Ni₂SbTe (#57) by DFT (r2SCAN) => Im ε_inter at ħω = 3 eV 10, Im ε_inter at ħω = 5 eV 8.3
Cu₆InGe (#187) by DFT (r2SCAN) => Im ε_inter at ħω = 0.5 eV 91, Im ε_inter at ħω = 0.75 eV 47, Im ε_inter at ħω = 1 eV 19, Im ε_inter at ħω = 1.25 eV 9.5, Im ε_inter at ħω = 1.5 eV 7.2, Im ε_inter at ħω = 2 eV 15